{"formula": "beta-trilithium tantalate", "case": "holes", "xc": "r2SCAN+SOC", "remark": "The holes are so heavy that they may hop rather than move in bands, which the calculation assumes", "thermoelectric power (TEP) at 600 K with doping of 1e+18 per cubic centimetre [μV/K]": 850, "thermoelectric power (TEP) at 600 K with doping of 1e+19 per cubic centimetre [μV/K]": 652, "thermoelectric power (TEP) at 600 K with doping of 1e+20 per cubic centimetre [μV/K]": 454, "thermoelectric power (TEP) at 600 K with doping of 1e+21 per cubic centimetre [μV/K]": 260}
{"formula": "Mg₂ScNbO₆", "sg": "R3, #146", "case": "n-type conduction", "xc": "HSE06+SOC", "thermoelectric power (TEP) at 600 K with doping of 1e+18 per cubic centimetre [μV/K]": -847, "thermoelectric power (TEP) at 600 K with doping of 1e+19 per cubic centimetre [μV/K]": -648, "thermoelectric power (TEP) at 600 K with doping of 1e+20 per cubic centimetre [μV/K]": -450, "thermoelectric power (TEP) at 600 K with doping of 1e+21 per cubic centimetre [μV/K]": -255}
{"formula": "PbBAsO₅", "sg": "P3₁, #144", "case": "n-type conduction", "xc": "HSE06+SOC", "thermoelectric power (TEP) at 600 K with doping of 1e+18 per cubic centimetre [μV/K]": -663, "thermoelectric power (TEP) at 600 K with doping of 1e+19 per cubic centimetre [μV/K]": -465, "thermoelectric power (TEP) at 600 K with doping of 1e+20 per cubic centimetre [μV/K]": -269, "thermoelectric power (TEP) at 600 K with doping of 1e+21 per cubic centimetre [μV/K]": -90}
{"formula": "BaY2S4", "sg": "Pnma", "case": "holes", "xc": "r2SCAN+SOC", "thermoelectric power (TEP) at 600 K with doping of 1e+18 per cubic centimetre [μV/K]": 617, "thermoelectric power (TEP) at 600 K with doping of 1e+19 per cubic centimetre [μV/K]": 420, "thermoelectric power (TEP) at 600 K with doping of 1e+20 per cubic centimetre [μV/K]": 231, "thermoelectric power (TEP) at 600 K with doping of 1e+21 per cubic centimetre [μV/K]": 92}
{"formula": "MgSiO3 post-perovskite", "sg": "Cmcm", "case": "holes", "xc": "r2SCAN+SOC", "thermoelectric power (TEP) at 600 K with doping of 1e+18 per cubic centimetre [μV/K]": 868, "thermoelectric power (TEP) at 600 K with doping of 1e+19 per cubic centimetre [μV/K]": 670, "thermoelectric power (TEP) at 600 K with doping of 1e+20 per cubic centimetre [μV/K]": 472, "thermoelectric power (TEP) at 600 K with doping of 1e+21 per cubic centimetre [μV/K]": 278}
{"formula": "Mg2CdSeS2", "sg": "Cmc21", "case": "holes", "xc": "HSE06+SOC", "thermoelectric power (TEP) at 600 K with doping of 1e+18 per cubic centimetre [μV/K]": 720, "thermoelectric power (TEP) at 600 K with doping of 1e+19 per cubic centimetre [μV/K]": 522, "thermoelectric power (TEP) at 600 K with doping of 1e+20 per cubic centimetre [μV/K]": 327, "thermoelectric power (TEP) at 600 K with doping of 1e+21 per cubic centimetre [μV/K]": 154}
{"formula": "α-tin(II) oxide", "sg": "P4/nmm, #129", "case": "n-type conduction", "xc": "r2SCAN+SOC", "remark": "The undoped crystal's own electrons and holes change the coefficient by 10 μV/K or more up to 10¹⁹ per cm³ at 300 K, up to 10¹⁹ at 600 K and up to 10²⁰ at 900 K, and the second set's often at heavier doping and lower temperature too. Those values hang on the gap, and on giving electrons and holes the same relaxation time. r2SCAN usually makes a gap too narrow. HSE06 gives these bands a gap of 0.27 eV", "thermoelectric power (TEP) at 600 K with doping of 1e+18 per cubic centimetre [μV/K]": -91, "thermoelectric power (TEP) at 600 K with doping of 1e+19 per cubic centimetre [μV/K]": -103, "thermoelectric power (TEP) at 600 K with doping of 1e+20 per cubic centimetre [μV/K]": -110}
{"formula": "Ba3SrTi4O12", "sg": "I4mm", "case": "electrons", "xc": "HSE06+SOC", "thermoelectric power (TEP) at 600 K with doping of 1e+18 per cubic centimetre [μV/K]": -613, "thermoelectric power (TEP) at 600 K with doping of 1e+19 per cubic centimetre [μV/K]": -415, "thermoelectric power (TEP) at 600 K with doping of 1e+20 per cubic centimetre [μV/K]": -225, "thermoelectric power (TEP) at 600 K with doping of 1e+21 per cubic centimetre [μV/K]": -68}
{"formula": "BaAg₂GeSe₄", "sg": "I222, #23", "case": "n-type conduction", "xc": "HSE06+SOC", "thermoelectric power (TEP) at 600 K with doping of 1e+18 per cubic centimetre [μV/K]": -502, "thermoelectric power (TEP) at 600 K with doping of 1e+19 per cubic centimetre [μV/K]": -307, "thermoelectric power (TEP) at 600 K with doping of 1e+20 per cubic centimetre [μV/K]": -135, "thermoelectric power (TEP) at 600 K with doping of 1e+21 per cubic centimetre [μV/K]": -58}
{"formula": "Y₃BiO₆", "sg": "R3̄, #148", "case": "holes", "xc": "HSE06+SOC", "thermoelectric power (TEP) at 600 K with doping of 1e+18 per cubic centimetre [μV/K]": 730, "thermoelectric power (TEP) at 600 K with doping of 1e+19 per cubic centimetre [μV/K]": 531, "thermoelectric power (TEP) at 600 K with doping of 1e+20 per cubic centimetre [μV/K]": 332, "thermoelectric power (TEP) at 600 K with doping of 1e+21 per cubic centimetre [μV/K]": 126}
{"formula": "calcium zinc arsenate hydroxide", "sg": "P2₁2₁2₁, #19", "case": "holes", "xc": "HSE06+SOC", "thermoelectric power (TEP) at 600 K with doping of 1e+18 per cubic centimetre [μV/K]": 753, "thermoelectric power (TEP) at 600 K with doping of 1e+19 per cubic centimetre [μV/K]": 554, "thermoelectric power (TEP) at 600 K with doping of 1e+20 per cubic centimetre [μV/K]": 356, "thermoelectric power (TEP) at 600 K with doping of 1e+21 per cubic centimetre [μV/K]": 155}
{"formula": "C₄H₁₄F₅InN₂", "sg": "Ibam, #72", "case": "n-type conduction", "xc": "r2SCAN+SOC", "thermoelectric power (TEP) at 600 K with doping of 1e+18 per cubic centimetre [μV/K]": -645, "thermoelectric power (TEP) at 600 K with doping of 1e+19 per cubic centimetre [μV/K]": -447, "thermoelectric power (TEP) at 600 K with doping of 1e+20 per cubic centimetre [μV/K]": -253, "thermoelectric power (TEP) at 600 K with doping of 1e+21 per cubic centimetre [μV/K]": -82}